BaSrTi2O6 (Pm), ε_biax = -0.8% in the (100) plane
functional: PBEsol
strain energy Es: 1.109 meV/atom
mean in-plane stress (negative in compression): -1.544 GPa

ordered Ga0.625Al0.375N (Cm), ε_biax = +1.2% in the (001) plane
functional: PBE
orientationally averaged effective hole mass (harmonic average): 0.518 mₑ
strain energy Es: 4.042 meV/atom
mean in-plane stress (negative in compression): 4.796 GPa

Pd (Fm-3m)
functional: r²SCAN
incompressibility: 187 GPa
experiment: bulk modulus = 187 GPa (fcc)

LaO (Fm-3m)
functional: PET-OMat-S (machine-learned potential)
incompressibility: 120 GPa

ordered MoS0.25Se1.75 (P3m1)
functional: MACE-MPA-0+D3(BJ) (machine-learned potential)
V/N: 20.0 Å3/atom

TaSi5C3Ge3 (Cm)
functional: SevenNet-0 (machine-learned potential)
remark: without LO-TO splitting
ω_max(Γ): 760 cm^-1

PtSSe (P63mc)
functional: MACE-MPA-0+D3(BJ) (machine-learned potential)
V/N: 20.3 Å3/atom

Y2ScInN4 (I4/mmm), ε_biax = -2% in the (110) plane
functional: PET-OMAD-S+D3(BJ) (machine-learned potential)
strain energy Es: 12.23 meV/atom
mean in-plane stress (negative in compression): -7.796 GPa